1. amorphous Al-doped SiO₂ (9 cation % Al): a learned potential density (d) 2.207 g cm⁻³, atom density 66.26 atoms/nm³, mean cation coordination number 3.999
2. amorphous Si-P-O (cation ratio Si:P = 71:29): r²SCAN+rVV10 (remark: a learned potential made the glass) mass per unit volume 2.339 g cm⁻³, E-modulus 63.8 GPa, mean cation coordination number 4.04, average bond length d_avg 1.601 Å, formation energy relative to the pure elements -2.73 eV/atom
3. amorphous Si-B-O (cation ratio Si:B = 73:27): r²SCAN+rVV10 (remark: a learned potential made the glass) mass per unit volume 2.086 g cm⁻³, E-modulus 47.4 GPa, mean cation coordination number 3.72, average bond length d_avg 1.565 Å, formation energy relative to the pure elements -2.85 eV/atom
4. amorphous Si-K-P-O (cation ratio Si:K:P = 57:30:13): r²SCAN+rVV10 (remark: a learned potential made the glass) mass per unit volume 2.348 g cm⁻³, E-modulus 39.3 GPa, mean cation coordination number 4.93, average bond length d_avg 2.154 Å, formation energy relative to the pure elements -2.76 eV/atom